Simulation summary

| Formula | Space group | System | Method | Volume per atom [Å3/atom] |
|---|---|---|---|---|
| Sn2PS | P4/mmm | - | r²SCAN | 22.7 |
| Cu3Pt2Pd4Mg3 | Pmmm | non-spin-polarized | r²SCAN | 14.2 |